## tetragonal CuRh<sub>9</sub>Ta<sub>2</sub> (P4/mmm, tetragonal)
r2SCAN results
V/N: 14 Å3/atom

## hexagonal Ba<sub>3</sub>IrLiO<sub>9</sub>Ru (P6<sub>3</sub>mc, hexagonal)
r2SCAN results
avg. Bader vol. (Li): 3.0 Å³
avg. Bader vol. (Ba): 22.2 Å³
avg. Bader vol. (Ru): 9.7 Å³
avg. Bader vol. (Ir): 10.4 Å³
avg. Bader vol. (O): 13.0 Å³